Simulation summary

Task: estimate the r2SCAN+rVV10 result for polar orthorhombic (space group No. 29) HfO$_{2}$ with Si on 3.12% of cation sites and uncompensated V_O on 1.56% of the O sublattice (stress-free boundary conditions, one quasirandom Hf$_{31}$SiO$_{63}$ simulation cell, whole-cell polarization switching that swaps polar and spacer layers) (remark: not checked against measurements; another path to the same state is lower).
Answer: transition-state energy for polarization switching, relative to the initial polar state 91.7 meV per formula unit

Q: What does r2SCAN give for a freestanding 3.07-nm-thick (111)-oriented thin film of CoSi$_{2}$ (Fm-3m) (30-atomic-layer slab, Si-terminated on both sides, unrelaxed spacing of 0.77 Å to the subsurface Co layer, T = 300 K, transport along [10-1], projected onto atomic spheres)?
A: The fraction of the ballistic conductance carried by surface states (more than 75% of their weight within 5 Å of the surface) is 6 %.